Q: What does PET-OMAD-S (machine-learned potential) give for Ge1 Si2 in Imma (-1% (001) biaxial strain)?
A: The E_strained − E_unstrained is 1.729 meV/atom and the average in-plane stress (tensile positive) is -1.349 GPa.

Task: estimate the vdW-DF2 result for inverse perovskite Sr3PbO (-2% (110) biaxial strain).
Answer: E_strained − E_unstrained 7.445 meV/atom and average in-plane stress (tensile positive) -2.040 GPa

Task: estimate the DFT-HSE06 result for Al1 Cu1 in Pm-3m (+0.8% (001) biaxial strain) (remark: doubtful).
Answer: E_strained − E_unstrained 0.522 meV/atom

Task: estimate the DFT-PBEsol result for Bi2 Ge1 O5 in Cmc2_1 ((001) plane strained biaxially by +3%, remaining dimensions unchanged).
Answer: E_strained − E_unstrained 14.56 meV/atom and average in-plane stress (tensile positive) 4.869 GPa

Q: What does PET-OMAD-S (machine-learned potential) give for Pt2CoAl3 in P4/mmm (-0.75% uniaxial strain along [110])?
A: The E_strained − E_unstrained is 0.429 meV/atom and the σ_uniaxial (tensile > 0) is -1.324 GPa.

Q: What does WC give for F6 In1 La1 in Fm-3m (+1% (001) biaxial strain)?
A: The E_strained − E_unstrained is 2.518 meV/atom and the average in-plane stress (tensile positive) is 1.901 GPa.

Task: estimate the DFT-PBEsol result for S3 Se2 Te1 Zn6 in P3m1 (+1.5% (0001) biaxial strain).
Answer: E_strained − E_unstrained 3.923 meV/atom and average in-plane stress (tensile positive) 1.896 GPa

Task: estimate the CHGNet 0.3.0 (machine-learned potential) result for A15 V3Pt (+1.6% (001) biaxial strain).
Answer: E_strained − E_unstrained 4.857 meV/atom and average in-plane stress (tensile positive) 3.027 GPa

Q: What does DFT (LDA) give for Ag2 Ga2 S3 Te1 in C2 (+3% (001) biaxial strain)?
A: The E_strained − E_unstrained is 9.831 meV/atom and the average in-plane stress (tensile positive) is 2.347 GPa.

Q: What does EAM (force field) give for B11 TiCu (+3% (110) biaxial strain)?
A: The E_strained − E_unstrained is 15.99 meV/atom and the average in-plane stress (tensile positive) is 5.272 GPa.

Q: What does DFT-r2SCAN give for CaO2 in C2/c (+3% uniaxial strain along [010], other dimensions held)?
A: The E_strained − E_unstrained is 5.746 meV/atom and the σ_uniaxial (tensile > 0) is 4.888 GPa.

Task: estimate the MACE-MPA-0 (machine-learned potential) result for Cd2 Hg1 Mg2 Te5 in Imm2 (+1.6% (100) biaxial strain).
Answer: E_strained − E_unstrained 3.351 meV/atom and average in-plane stress (tensile positive) 0.935 GPa

Task: estimate the DFT-r2SCAN result for Si3 Sn1 in R-3m (-1.5% (0001) biaxial strain).
Answer: E_strained − E_unstrained 6.010 meV/atom and average in-plane stress (tensile positive) -2.806 GPa

Q: What does rev-vdW-DF2 give for S1 Se2 in C2 ((010) plane strained biaxially by +2.4%, remaining dimensions unchanged)?
A: The E_strained − E_unstrained is 6.519 meV/atom and the average in-plane stress (tensile positive) is 1.743 GPa.

Q: What does EAM (force field) give for Co2FeAl in Fm-3m (-2% biaxial strain in the (001) plane)?
A: The E_strained − E_unstrained is 5.039 meV/atom and the average in-plane stress (tensile positive) is -3.183 GPa.

Q: What does PET-MAD-S 1.6 (machine-learned potential) give for Fr1 I2 K1 in R-3m (-1.5% (0001) biaxial strain)?
A: The E_strained − E_unstrained is 0.749 meV/atom and the average in-plane stress (tensile positive) is -0.152 GPa.

Q: What does r2SCAN+rVV10 give for Cd5 Mg1 S6 in Cm (-3.6% (010) biaxial strain)?
A: The E_strained − E_unstrained is 16.59 meV/atom and the average in-plane stress (tensile positive) is -2.904 GPa.

Q: What does CHGNet 0.3.0 (machine-learned potential) give for Ga5N3As2 in R3m (-1% biaxial strain in the (10-10) plane)?
A: The E_strained − E_unstrained is 1.062 meV/atom and the average in-plane stress (tensile positive) is -1.026 GPa.

Q: What does PET-OMat-S (machine-learned potential) give for Al3 Pd2 Y1 in P6/mmm (+3% (10-10) biaxial strain)?
A: The E_strained − E_unstrained is 19.70 meV/atom and the average in-plane stress (tensile positive) is 5.678 GPa.

Q: What does DFT-r2SCAN give for Li3TaO4 (trilithium tantalate) in C2/m ((001) plane strained biaxially by -3%, remaining dimensions unchanged)?
A: The E_strained − E_unstrained is 16.81 meV/atom and the average in-plane stress (tensile positive) is -9.742 GPa.

Task: estimate the AM05 result for Cd1 Hg4 Mg2 S7 in R3m (+0.5% (0001) biaxial strain).
Answer: E_strained − E_unstrained 0.366 meV/atom and average in-plane stress (tensile positive) 0.461 GPa

Task: estimate the DFT-PBEsol result for orthorhombic zinc germanium dinitride (uniaxial strain ε = +2% along [100]).
Answer: E_strained − E_unstrained 3.683 meV/atom and σ_uniaxial (tensile > 0) 5.249 GPa

Task: estimate the DFT-PBEsol result for rocksalt cadmium(II) sulfide (-0.5% (110) biaxial strain).
Answer: E_strained − E_unstrained 0.568 meV/atom and average in-plane stress (tensile positive) -0.708 GPa

Task: estimate the DFT-PBEsol result for LaTaO4 (lanthanum orthotantalate) in I4_1/a (+1.2% (001) biaxial strain).
Answer: E_strained − E_unstrained 3.125 meV/atom and average in-plane stress (tensile positive) 2.960 GPa